B4N3P (Cm)
functional: GFN1-xTB (tight binding)
polycrystalline longitudinal sound velocity: 13.72 km/s
polycrystalline transverse sound velocity: 8.605 km/s
Debye temperature from elastic constants: 1450 K

AgSnSb (F-43m)
functional: DFT (r2SCAN)
polycrystalline longitudinal sound velocity: 3.098 km/s
polycrystalline transverse sound velocity: 0.876 km/s
Debye temperature from elastic constants: 100.1 K

cubic SrF2 (Fm-3m), started as fluorite
functional: DFT-PBEsol
polycrystalline longitudinal sound velocity: 5.243 km/s
polycrystalline transverse sound velocity: 2.814 km/s
Debye temperature from elastic constants: 371.4 K
experiment: longitudinal speed of sound 5.208 km/s (300 K, Hill average of single-crystal elastic constants), transverse speed of sound 2.852 km/s (260 K, Hill average of single-crystal elastic constants), Debye temperature 382 K (fluorite, low-temperature limit)

TiRu3Al2 (Cmmm)
functional: DFT-PBEsol
polycrystalline longitudinal sound velocity: 6.654 km/s
polycrystalline transverse sound velocity: 3.593 km/s
Debye temperature from elastic constants: 501.5 K

zinc-blende AlAs (F-43m), at 6 GPa
functional: PET-OMAD-S (machine-learned potential)
polycrystalline longitudinal sound velocity: 5.972 km/s
polycrystalline transverse sound velocity: 2.992 km/s
Debye temperature from elastic constants: 360.8 K
experiment: AlAs (F-43m) at ambient pressure: longitudinal speed of sound 5.7 km/s (approximate, derived from GaAs/AlAs superlattice line frequencies with elastic model, along growth axis, Raman folded acoustic phonons), Debye temperature 416 K (single crystal)

Nowotny–Juza LiZnAs
functional: PET-OMat-S+D3(BJ) (machine-learned potential)
polycrystalline longitudinal sound velocity: 5.022 km/s
polycrystalline transverse sound velocity: 3.190 km/s
Debye temperature from elastic constants: 408.2 K

Hf5TiS6 (P-62m)
functional: hybrid DFT (HSE06)
polycrystalline longitudinal sound velocity: 5.662 km/s
polycrystalline transverse sound velocity: 3.357 km/s
Debye temperature from elastic constants: 433.4 K

Ti6AlGaC2 (Fm-3m)
functional: DFT (r2SCAN)
polycrystalline longitudinal sound velocity: 8.042 km/s
polycrystalline transverse sound velocity: 4.751 km/s
Debye temperature from elastic constants: 644.0 K